{"formula": "wurtzite GaN", "sg": "P63mc", "case": "Li on Ga's site next to Mn on Ga's site, charge -2, spin 2, about Cs symmetry, nucleus: Mn with 4 N at 1.85 to 2.04 Å, part of the defect and with the most spin", "xc": "DD-PBE0 on HSE06 geometries", "remark": "not checked against measurements", "quadrupole coupling eQVzz/h of ⁵⁵Mn [MHz]": -16.9}